Simulation summary

ZnSiSb2 (I-42d) / r2SCAN+D3(BJ)-ATM / ΔE_f -0.01 eV per atom